First-principles data

We ran RPBE ΔSCF on r²SCAN+rVV10 geometries on a surface Ir atom (bonded to 9 Ir, and to F of the adsorbate; 1.2 Å below the adsorbate-free surface's top heavy atom; one of 2 alike) beside intact adsorbed TaF5 on Ir(111), with a quarter layer of O in fcc hollows (2×2) (coverage 0.98 per nm²) (remark: its lab check passed, but had no case like this; a bond of the surface opens) and found that its binding energy of the Ir 4f7/2 photoemission line (zero at the Fermi level, calibrated using one measured line) is 60.55 eV and its Ir 4f7/2 binding energy shift relative to the substrate peak is -0.26 eV.